HfO₂(-111) (monoclinic, fluorinated, F coverage 18.3 nm⁻²), surface Hf atom (bonded to 6 F, and to N of the adsorbate; 0.2 Å below the adsorbate-free surface's top heavy atom) beside intact adsorbed HfCp(NMe2)3, adsorbate coverage of 0.76 per nm² | r2SCAN ΔSCF on r2SCAN+rVV10 geometries (remark: its lab check passed, but had no case like this; the surface is metastable, as it has a lower form; its calibration, in a metal, may not carry over; a bond of the surface opens; less sure, as electrons probably drifted into a level that the hole pulls down; less sure for a transition metal in a compound) | core-level Hf 4f7/2 binding energy (from the vacuum level of the adsorbate-free surface, calibrated to one measured line): 25.18 eV